initially clean Mo(110) with 1.2 H atoms added per nm², recoil ejection of H from the surface, single trajectory, topmost H bonded to 3 Mo atoms of the slab and given 3.258 eV of kinetic energy along the outward normal, 0.84 nm² supercell, T = 0 K
functional: r2SCAN molecular dynamics
magnetization integrated over the atomic spheres of the H at 2.21 fs: 0.00 μ_B
magnetization integrated over the atomic spheres of the H at 4.76 fs: 0.00 μ_B
magnetization integrated over the atomic spheres of the H at 7.48 fs: 0.00 μ_B
magnetization integrated over the atomic spheres of the H at 12.16 fs: 0.30 μ_B
magnetization integrated over the atomic spheres of the H at 18.98 fs: 0.35 μ_B